DFT results

Compound	Case	Method	Remark	Smallest-magnitude principal value of the ⁶⁹Ga hyperfine tensor [MHz]	⁶⁹Ga A-tensor eigenvalue of intermediate magnitude [MHz]	⁶⁹Ga principal hyperfine coupling constant (largest in magnitude) [MHz]
GaN (gallium(III) nitride)	Rh interstitial defect, charge +1, spin 1, about C3v symmetry, nucleus: Ga with 4 N at 1.84 to 2.13 Å and 1 Rh at 2.30 Å, 2.3 Å from the atom with the most spin, mean of 3 alike	HSE06 hybrid DFT	the isotropic part lacks core polarization	-35.4	-39.5	-39.7